Calculated properties

At the r2SCAN ΔSCF on r2SCAN+rVV10 geometries level, a C atom (in C10H10LaO3; bonded to H and 2 C; C-C 1.38 to 1.49 Å) of the adsorbed product of the step O-La(C5H5)2* + O3 → O-La(C5H5)(C5H5O3)* (earlier: LaCp3 binds at O-H and loses Cp as CpH) on hydroxylated α-cristobalite SiO2(101) (single silanols, 4.9 OH/nm²) (coverage 0.61 per nm²) (remark: not checked against measurements; the product may have lower forms; less sure, as electrons probably drifted into a level that the hole pulls down) shows a core-level C 1s binding-energy shift (relative to C bonded to H, 2 C and La in gaseous LaCp3) of -1.01 eV and a final-state (screening) part of the C 1s shift (relative to C bonded to H, 2 C and La in gaseous LaCp3) of -0.73 eV.